KCa$_2$(HPO$_4$)(H$_2$PO$_4$)$_3$·2H$_2$O [P1, no. 1] by DFT (r2SCAN) -> formation energy from the elements -2.0 eV/atom
MoCrAt6 [R3] by r2SCAN+rVV10 -> formation energy from the elements -0.3 eV/atom
Al$_5$In$_3$Be$_4$S$_{16}$ [R-3m, no. 166] by DFT (r2SCAN) -> formation energy from the elements -1.0 eV/atom
Sr3Zr3Se2S4 [P-62m] by HSEsol -> formation energy from the elements -1.9 eV/atom
Th$_3$Li$_2$Sb$_2$O$_4$ [R-3m, no. 166] by DFT (r2SCAN) -> formation energy from the elements -2.6 eV/atom
V$_2$TaO$_6$ [P4$_2$/mnm, no. 136] by r2SCAN+rVV10 -> formation energy from the elements -2.9 eV/atom
YCo2 [P4/nmm] by DFT-PBE -> formation energy from the elements -0.1 eV/atom
P4S6Br6 [R3] by r2SCAN+D4 -> formation energy from the elements -0.3 eV/atom
Mg$_3$Li$_5$N$_4$ [P-43m, no. 215] by DFT (r2SCAN) -> formation energy from the elements -0.6 eV/atom
Ca$_3$N$_2$ [Ia-3, no. 206] by DFT (r2SCAN) -> formation energy from the elements -1.0 eV/atom; vs lab value: formation enthalpy -439.3 kJ/mol, or -0.9106 eV/atom (single crystal, 298 K)
VBa$_2$SeS$_4$ [C2/m, no. 12] by r2SCAN+rVV10 -> formation energy from the elements -1.7 eV/atom
ZnMn2O3 [P3m1] by DFT (r2SCAN) -> formation energy from the elements -1.8 eV/atom
TlNa$_3$Rb$_2$Se$_4$ [P4$_2$/mcm, no. 132] by r2SCAN+rVV10 -> formation energy from the elements -1.1 eV/atom
Y2Mg7S10 [P-1] by DFT-PBE -> formation energy from the elements -1.6 eV/atom
spinel Co2TiO4 [Fd-3m] by hybrid DFT (HSE06) -> formation energy from the elements -2.2 eV/atom; vs lab value: formation enthalpy -2.1428 eV/atom (298 K)
L21 SnTiRu$_2$ by DFT-PBE -> formation energy from the elements -0.6 eV/atom
C$_7$H$_2$NBr$_3$ [P2$_1$/m, no. 11] by r2SCAN+rVV10 -> formation energy from the elements 0.2 eV/atom
AcThS3 [Pnma] by r2SCAN+rVV10 -> formation energy from the elements -2.4 eV/atom
Ba2PtAu2 [P-3m1] by DFT-PBE -> formation energy from the elements -0.5 eV/atom
CuMnO$_5$S [C2/c, no. 15] by DFT (r2SCAN) -> formation energy from the elements -1.4 eV/atom
Al$_2$Cs$_5$F$_{11}$ [P4mm, no. 99] by DFT (r2SCAN) -> formation energy from the elements -3.4 eV/atom
Fe$_2$LiKO$_4$ [Ama2, no. 40] by DFT (r2SCAN) -> formation energy from the elements -1.8 eV/atom
PbNiY$_2$P [P6$_3$/mmc, no. 194] by DFT (r2SCAN) -> formation energy from the elements -1.0 eV/atom
LaRhGe [P4/nmm] by DFT-PBE -> formation energy from the elements -0.8 eV/atom